Simulation summary

DFT (r2SCAN) run on hexagonal LaRhSn (11-20) surface (P-62m, no. 189), outermost layer 2 Sn, subsurface 3 Rh finished: electron work function = 4.0 eV
DFT (r2SCAN) run on tetragonal LaMgPdGe2 (1 0 1) surface (I-4m2, no. 119), outermost layer half a layer of La, subsurface Pd finished: electron work function = 2.7 eV
DFT (r2SCAN) run on orthorhombic LaNiGa2 (0 0 1) surface (Cmmm, no. 65), outermost layer half a layer of La2Ga, subsurface Ni2Ga3 finished: electron work function = 2.9 eV
DFT (r2SCAN) run on hexagonal LiDySn (10-11) surface (P6_3mc, no. 186), outermost layer Sn, subsurface Sn and Li2Dy3 finished: electron work function = 3.7 eV
DFT (r2SCAN) run on hexagonal Sc3NiAl3Ge2 (11-20) surface (P-62m, no. 189), outermost layer 2 Al, subsurface NiGe2 finished: electron work function = 4.2 eV
DFT (r2SCAN) run on MgCu2-type LuAl2 (1 1 1) surface, outermost layer half a layer of Lu, subsurface Al finished: electron work function = 3.8 eV
DFT (r2SCAN) run on tetragonal Sc5Co4Ni (1 0 0) surface (P4/mmm, no. 123), outermost layer 5 Sc, subsurface Co4Ni finished: electron work function = 3.5 eV
DFT (r2SCAN) run on tetragonal Nd5Ga3 (1 0 1) surface (I4/mcm, no. 140), outermost layer half a layer of Nd, subsurface Nd and Ga finished: electron work function = 2.8 eV
DFT (r2SCAN) run on B2 FeRh (1 0 0) surface, outermost layer Rh, subsurface Fe finished: electron work function = 4.2 eV
DFT (r2SCAN) run on Rh2MnAl (Fm-3m), (100) surface, ending in MnAl over 2 Rh finished: electron work function = 2.9 eV
r2SCAN+rVV10 run on orthorhombic Ba2SnTe5 (0 1 0) surface (Pnma, no. 62), outermost layer half a layer of SnTe, subsurface Te finished: electron work function = 3.8 eV
DFT (r2SCAN) run on perovskite-type LuRh3B (1 1 0) surface, outermost layer LuRhB, subsurface 2 Rh finished: electron work function = 3.6 eV
DFT (r2SCAN) run on tetragonal Sr4MgZn (0 0 1) surface (P4/mmm, no. 123), outermost layer Sr, subsurface Zn finished: electron work function = 2.8 eV
DFT (r2SCAN) run on PdPtAgZn (P4mm), (100) surface, ending in AgZn over PdPt finished: electron work function = 4.1 eV
DFT (r2SCAN) run on tetragonal Sc4BBi2 (1 0 3) surface (I4/mmm, no. 139), outermost layer half a layer of Sc, subsurface Sc and Bi finished: electron work function = 3.0 eV
DFT (r2SCAN) run on Y2RhSi2 (C2/m), (010) surface, ending in Y2RhSi2 over Y2RhSi2 finished: electron work function = 3.7 eV